DFT results

F atom in an interstitial site at the Σ9 (221) symmetric tilt grain boundary with tilt axis [1-10] in CsCl-type NiAl, areal solute density 1/0.74 nm⁻² | RPBE (remark: not checked against measurements) | segregation energy at the most stable site, relative to an interstitial site in bulk NiAl (negative = favourable) -2.11 eV
interstitial H at the coincidence interface of NiAl(110) with Si-terminated 3C-SiC(111), 1.16 nm² of interface per solute atom, surface cell ratio 10:14, relative rotation 10.9°, residual SiC strain 1.4% / -0.6% | r2SCAN (remark: not checked against measurements; an idealized interface, with no sites tried inside the SiC) | segregation energy at the most stable site, relative to an interstitial site in bulk NiAl (negative = favourable) -0.63 eV